Calculated properties

- SrRhO6At in P312, (11-20) surface, 5.4 Å film: r2SCAN meta-GGA ionization potential 5.45 eV
- rhombohedral ScCuOS in R3̄m, rhombohedral, (112̄0) surface plane, 7.2-Å-thick slab: DFT-LDA ionization potential 5.18 eV
- trigonal Cs₃F₂Cl in P3̄m1, trigonal, (112̄0) surface plane, 11.0-Å-thick slab: TM ionization potential 5.09 eV
- cubic BNbO₄ in F4̄3m, cubic, (110) surface plane, 8.1-Å-thick slab: DFT-LDA ionization potential 6.04 eV
- triclinic CsLiCdO₂ in P1̄, triclinic, (010) surface plane, 16.9-Å-thick slab: HSE06 hybrid DFT ionization potential 4.32 eV
- monoclinic Mg₅CdS₆ in C2/m, monoclinic, (010) surface plane, 11.1-Å-thick slab: r2SCAN+rVV10+SOC ionization potential 5.23 eV
- NbSn₃S₈, free-standing 2D crystal: optPBE-vdW (remark: doubtful: the k-points may have missed a band edge, or a crossing of bands) ionization potential 5.89 eV
- tetragonal Ba₃Y₂O₆ in I4/mmm, tetragonal, (101) surface plane, 4.3-Å-thick slab: DFT (PBEsol) ionization potential 4.00 eV
- orthorhombic Cd₂OSe in Pnma, orthorhombic, (100) surface plane, 12.0-Å-thick slab: DFT (PBEsol) ionization potential 4.99 eV
- cubic HoOH in F4̄3m, cubic, (110) surface plane, 3.7-Å-thick slab: DFT (PBEsol) ionization potential 4.14 eV
- trigonal MgSc₂SnO₆ in P3̄m1, trigonal, (101̄0) surface plane, 5.8-Å-thick slab: DFT-LDA ionization potential 5.92 eV
- monoclinic Cd₂Zn₃Se₂Te₃ in Cm, monoclinic, (010) surface plane, 8.6-Å-thick slab: DFT (PBEsol) ionization potential 5.41 eV
- Mg2Ta2O7 in P-1, (010) surface, 10.3 Å film: TASK ionization potential 6.88 eV
- orthorhombic Na₂PtSe₂ in Cmc2₁, orthorhombic, (100) surface plane, 3.7-Å-thick slab: r2SCAN-L ionization potential 4.10 eV
- RbK2NbO4 in I-42m, (100) surface, 14.8 Å film: mBEEF ionization potential 5.40 eV
- rhombohedral HfSn₂S₃Se₃ in R3, rhombohedral, free-standing 2D crystal, number of layers: 1: r2SCAN+D3(BJ)-ATM (remark: doubtful) ionization potential 6.37 eV